DFT results

An In atom (bonded to 5 O; 2.31 Å from the defect) at an O vacancy holding one H (charge -1; as H on metal; the missing O was bonded to 1 In, 1 Ga and 1 Zn; nearest metals Ga at 1.8 Å, Zn at 2.1 Å, In at 2.3 Å, Zn at 2.9 Å and Zn at 3.2 Å) in amorphous InGaZnO4 of low density (5.24 g/cm³) was studied in LAK on r2SCAN geometries (remark: such values missed their lab check, which had only other elements; a learned potential made the glass; it may ionize in a larger cell; metals trap two of the electrons, and in HSE06 such forms are almost never as stable as charge +1), where its quadrupole coupling constant C_Q of ¹¹⁵In equals 103 MHz.